Calculated properties

tetragonal MgCdCo2Ni2In2 (P-4m2, #115), under an applied pressure of 6 GPa; DFT (PBEsol); (V − V_0)/V_0 -4.035 %
trigonal Zr2Sn2S5Se3 (P3m1, #156), under an applied pressure of 4 GPa; HSE06+D3; (V − V_0)/V_0 -10.93 %
tetragonal FePd2Ni5 (I4/mmm, #139), under an applied pressure of 1.5 GPa; DFT (PBEsol); (V − V_0)/V_0 -0.684 %
monoclinic C2H9N11O8 (C2/c, #15), under an applied pressure of 0.5 GPa; r2SCAN+D3(BJ); (V − V_0)/V_0 -2.054 %